crystal & functional & remark & 0 K thermochemical threshold energy [eV] \\
\hline
the gas-phase dissociative ionization e⁻ + Al(NEtMe2) → Al + NEtMe2⁺ + 2 e⁻ & ωB97M-V//ωB97X-D3(BJ) & not checked against measurements & 8.19 \\
gas-phase ion-pair formation e⁻ + AlCl2(OMe) → AlCl(OMe)⁺ + Cl⁻ + e⁻ & PBE0-D3(BJ)//ωB97X-D3(BJ) & not checked against measurements & 8.81 \\
gas-phase dissociative electron attachment e⁻ + TiCpH → TiH + Cp⁻ & ωB97M-V//ωB97X-D3(BJ) & not checked against measurements & 2.59 \\
reaction BF(OH$_{2}$)(g) + e⁻ → B(OH$_{2}$)⁺(g) + F⁻(g) + e⁻ & ωB97M-V//ωB97X-D3(BJ) & not checked against measurements; the neutral has a lower form & 10.47 \\